First-principles data

crystal & case & functional & remark & thermodynamic threshold energy at 0 K [eV] \\
\hline
gas-phase dissociative electron attachment e⁻ + ZnEt(OSiMe3) → Zn(OSiMe3) + C2H5⁻ & - & r²SCAN-D4//ωB97X-D3(BJ) & not checked against measurements & 3.22 \\
SiH2Cl⁻ formation by electron attachment to gas-phase SiH2ClBr with loss of a neutral bromine atom & - & r²SCAN-D4//ωB97X-D3(BJ) & not checked against measurements & 2.22 \\
the gas-phase dissociative electron attachment e⁻ + Ta(NtBu)F3 → Ta(NtBu)F2 + F⁻ & - & B2GP-PLYP-D3(BJ)//ωB97X-D3(BJ) & not checked against measurements & 3.15 \\
gas-phase dissociative attachment (e + RhCl2(NH2) → NH2 + RhCl2⁻) & - & ωB97M-V//ωB97X-D3(BJ) & not checked against measurements; unsure, as CCSD(T) disagrees; a ground state's spin is unsure & -1.42 \\
gas-phase dissociative ionization e⁻ + InMe(dmp) → InMe + dmp⁺ (rearranged) + 2 e⁻ & dmp: 3-dimethylaminopropyl & r²SCAN-D4//ωB97X-D3(BJ) & not checked against measurements & 6.63 \\
reaction ClCO(g) + e⁻ → CCl⁺(g) + O(g) + 2e⁻ & - & PBE0-D3(BJ)//ωB97X-D3(BJ) & not checked against measurements & 16.36 \\
gas-phase dissociative electron attachment e⁻ + iPrCpH → C8H11⁻ (SMILES C[C](C)C1=CC=CC1) + H & parent molecule: 1-isopropylcyclopentadiene & B2GP-PLYP-D3(BJ)//ωB97X-D3(BJ) & not checked against measurements & 2.74 \\
Ru(CO)3⁻ formation by electron attachment to gas-phase RuCl(CO)3 with loss of a neutral chlorine atom & - & B2GP-PLYP-D3(BJ)//ωB97X-D3(BJ) & not checked against measurements & 1.25 \\